RPA@r²SCAN predicts that nickel ditelluride [#194] has a relative energy E<sub>rel</sub> (reference: R-3m structure) of 78.68 meV per atom.

LDA predicts that pyrite-type manganese ditelluride (remark: doubtful: it includes the strain energy of another functional's geometry) has a relative energy E<sub>rel</sub> (reference: R-3m structure) of 238.1 meV per atom.

optB88-vdW predicts that HfSTe [P2/m] (remark: doubtful: it includes the strain energy of another functional's geometry) has a relative energy E<sub>rel</sub> (reference: R-3m structure) of -3.93 meV per atom.

HSE06 gives BaIr [#63] (remark: doubtful: it includes the strain energy of another functional's geometry) a relative energy E<sub>rel</sub> (reference: R-3m structure) of -11.41 meV per atom.

LDA gives Ag<sub>5</sub>Pt<sub>3</sub> [#123] a relative energy E<sub>rel</sub> (reference: R-3m structure) of 28.47 meV per atom.

rev-vdW-DF2 gives Hf<sub>4</sub>Mo [#69] (remark: doubtful: it includes the strain energy of another functional's geometry) a relative energy E<sub>rel</sub> (reference: R-3m structure) of 97.63 meV per atom.

r²SCAN+D3(BJ) gives selenium disulfide [#164] a relative energy E<sub>rel</sub> (reference: R-3m structure) of -2.97 meV per atom.

PBEsol gives NaBiS2 [I41/amd] a relative energy E<sub>rel</sub> (reference: R-3m structure) of 22.70 meV per atom.

RPA@r²SCAN predicts that sodium oxide [#186] has a relative energy E<sub>rel</sub> (reference: R-3m structure) of 10.38 meV per atom.

PET-MAD-S 1.6 (machine-learned potential) gives F<sub>8</sub>InNa<sub>5</sub> [#166] (started as C2/m) a relative energy E<sub>rel</sub> (reference: R-3m structure) of 0.00 meV per atom.

LDA (VWN) gives PdSe [Fm-3m] (remark: doubtful: it includes the strain energy of another functional's geometry) a relative energy E<sub>rel</sub> (reference: R-3m structure) of 11.99 meV per atom.

WC predicts that hafnium [#225] (remark: doubtful: it includes the strain energy of another functional's geometry) has a relative energy E<sub>rel</sub> (reference: R-3m structure) of 35.60 meV per atom.